Calculations on TlSr(CO3)F [P-6m2] with r²SCAN yield a magnetic moment of 0.0 μB per atom.